According to DFT (LDA), wurtzite GaN with Zn on 25% of the cation sites and Ge on 25% of the cation sites (stress-free, one quasi-random Ga24Zn12Ge12N48 cell) (remark: not checked against measurements) has a basal-plane static dielectric constant at fixed strain of 10.75 and a static dielectric constant along c at fixed strain of 11.63.
According to RPBE//rev-vdW-DF2, N2O* dissociation to NO* + N* on PF3/Ir(111) with 2.9 PF3 species/nm² (simulation cell of 1.03 nm² in the surface plane) (remark: not checked against measurements) has a ΔrE for separately adsorbed species of -1.09 eV.
At the PBE0-D3(BJ)//ωB97X-D3(BJ) level, the gas-phase dissociative ionization e⁻ + YCl2(NEt2) → YCl2 + NEt2⁺ (rearranged) + 2 e⁻ (remark: not checked against measurements) shows a 0 K thermochemical threshold energy of 8.84 eV.
According to transition-state theory on r2SCAN+rVV10, the ligand transfer F* + AlCl2(CH3) → Cl* + AlFCl(CH3), which hands Cl to a top Al atom (originally bonded to 2 O and 2 F) on F-covered amorphous Al2O3 (7.2 F atoms/nm²) (lateral cell area of 1.11 nm²) (remark: this method missed its lab check on barriers; a higher saddle may lie on the way; one patch of a glass that a learned potential made; the products lie above the transition state; the surface is metastable, as it has a lower form) has a log10 of the rate constant (s⁻¹) from the adsorbed state at 150 °C of 4.8, a log10 of the rate constant (s⁻¹) from the adsorbed state at 250 °C of 6.3 and a log10 of the rate constant (s⁻¹) from the adsorbed state at 350 °C of 7.3.
According to ωB97M-V//r2SCAN+rVV10, the reaction Hf* + 4 F* + 3 Sn(acac)2(g) → Hf vacancy + HfF(acac)3(g) + 3 SnF(acac)(g) at a top Hf atom (originally bonded to 6 F; already out on the surface, 6.3 Å from its lattice site) on fluorinated m-HfO2(-111) with 18.3 F/nm² (rebuilt surface geometry, in-plane cell area 1.31 nm²) (remark: r2SCAN+rVV10 missed its lab check on which materials etch; the surface has many rebuilt forms, and lower ones may exist; the surface is metastable, as it has a lower form) has an energy change of the overall reaction per etched atom of 1.59 eV.
At the RPBE on r2SCAN geometries level, W diffusing by the vacancy mechanism in AlRu in No. 221 (initial configuration W on Ru site plus V(Ru), ground-state pair has W shifted to the Al site) (remark: not checked against measurements; an upper bound; activation energies built on it missed their lab check) shows a 3D migration barrier of 2.49 eV and a highest transition-state energy among the impurity hops, referenced to the ground-state impurity–vacancy complex of 2.22 eV.
At the HISS level, Hf on Si's site near the interface of Hf0.5Zr0.5O2/SiO2 on Si(001) (O-coordinated site (CN = 4) in a-Hf0.5Zr0.5O2, d = 0.1 Å from interface 2, the first SiO2/Hf0.5Zr0.5O2 junction) (remark: one site in one model; shallow levels aren't counted) shows a q for all EF within the Si band gap of 0.00 e.
At the r2SCAN+rVV10//rev-vdW-DF2 level, the reaction Al(N(CH3)2)3* → Al(N(CH3)2)2* + N(CH3)2* on Al/Ni-terminated NiAl(110) precovered with 2.4 dmap per nm² (1.64 nm² cell, dmap: 1-dimethylamino-2-propoxide) (remark: the same calculation in rev-vdW-DF2 missed its lab check on clean surfaces' barriers; the layer has a lower arrangement that the search missed; the surface itself rearranges; the layer rearranges into a higher form than its reference, and a lower one may exist; any barrier to entering the layer is left out) shows a transition-state energy relative to the gas-phase reactant of 0.07 eV.
At the HSE06-D3(BJ)//r2SCAN+rVV10 with a ωB97M-V cluster correction level, the reaction O-H* + O-BH2* → (O)2BH* + H2 (later ligand exchange; following O-H* + BH3 → O-BH2* + H2; the grafted B is bonded to one O and one OH of the surface) on OH-terminated amorphous SiO2 (4.1 OH nm⁻²) (periodic cell with a 1.45 nm² cross section) (remark: r2SCAN+rVV10 missed its lab check on barriers; one patch of a glass that a learned potential made) shows a barrier height ΔE‡ of 1.17 eV and a reverse energy barrier from the product state before desorption of 2.14 eV.
According to r2SCAN+rVV10, a top Y atom (originally bonded to 3 O and 3 F) carrying 3 OCH3 (the surface has 3 F fewer) on F-covered bixbyite Y2O3(111) with 3.1 F atoms per nm² (lateral cell area of 1.94 nm²) has an atomic charge of Y from Bader analysis of 2.23 e, a total ligand charge from Bader analysis of -2.39 e, an outward displacement of the Y atom of 0.03 Å, a length of the shortest bond between Y and a surface atom of 2.20 Å and a remaining surface coordination of the Y atom, ligands excluded of 3.
According to DFT-HSE06, an O vacancy with 2 Y in place of 2 Hf beside it near the interface of monoclinic HfO2(001) on amorphous SiO2 (0.2 Å into the monoclinic HfO2 from interface 1) (remark: one site in one model) has a net spin moment of the cell at charge -1 of 1 Bohr magnetons and a largest Hirshfeld atomic magnetic moment, on Si, in charge state -1 of 0.54 Bohr magnetons.
At the PBEsol ΔSCF on r2SCAN+rVV10 geometries level, a C atom (bonded to O and 2 C, and to N of the surface) of intact adsorbed hexafluoroacetylacetone (enol) on aminated (001)-oriented monoclinic HfO2 with surface densities of 3.8 nm⁻² for bridging NH2 and 3.8 nm⁻² for bridging OH (θ = 0.95 nm⁻²) (remark: its lab check passed, but had no case like this; the surface is metastable, as it has a lower form; at best metastable, as a reacted form is lower; a bond of the surface opens) shows a C 1s BE (vs. E_vac of the adsorbate-free surface, one-point calibration to experiment) of 292.34 eV.